Computed values

MgY3Cu8 (Cm), neutral Cu vacancy (site 1 of 4), 36-atom cell, from the pure elements; r²SCAN; defect formation energy 1.25 eV
ordered BaSi₁.₅Ge₀.₅ (Imm2); GGA-PBEsol; density 4.704 g/cm³; mean distance to the nearest neighbour 2.746 Å; lattice constant a 4.142 Å; lattice constant b 9.825 Å; lattice constant c 7.487 Å; mean distance from Si to its 3 nearest neighbours 2.428 Å
ZnVO₃ (010) (Cmcm), 10.2 Å slab; HSEsol; calculated band gap 3.11 eV
Nb₂CN (110) (Cmc2₁), 12.4 Å slab; DFT-LDA; work function 3.36 eV
corundum-type In₂O₃ (R3̄c), Re_In center, site fraction 1/16; PET-OMat-S (machine-learned potential); substitution energy 2.25 eV
ThIrSi₃ (100) (I4mm), 8.5 Å slab; HSE; work function 4.10 eV
Al3GaSn4Te4 (Pm); rVV10; mean distance from Ga to its 4 nearest neighbours 2.782 Å; mean distance from Al to its 4 nearest neighbours 2.747 Å
Ti₈AgPdZn₂ (I4/mmm); HSE; volume 16.3 Å³/atom
SrTe (101̄0) (P6₃/mmc), 11.9 Å slab; GGA-PBEsol; surface energy 0.49 J/m2
BaAu₂Ga₂ (100) (I4/mmm), 6.8 Å slab; r²SCAN; surface energy 0.78 J/m2
ScPtNiSn (F4̄3m), Ni_Sn[0] center, 32 atoms per supercell; r²SCAN; density of states within about 0.4 eV of the Fermi level 0.587 states/eV per atom
Ca₄H₇F (P4̄3m); r²SCAN+rVV10; calculated band gap 1.49 eV
CuP₂ (001) (P2₁/c), 6.9 Å slab; GGA-PBEsol; work function 5.27 eV
VMoTaO₆ (100) (P4̄2₁m), 4.8 Å slab; HSE; net moment 0.22 μB/atom
Sr₄Pd₆Cu₂SnSb₇ (Cm), intermediate pair; r²SCAN; shortest distance between the two Sn atoms 4.710 Å
Fe7Co2 (P-3m1); HSE; density of states within about 0.2 eV of the Fermi level 0.421 states/eV per atom; spin polarisation near the Fermi level -55.88 %; largest spin moment on one atom 3.073 μB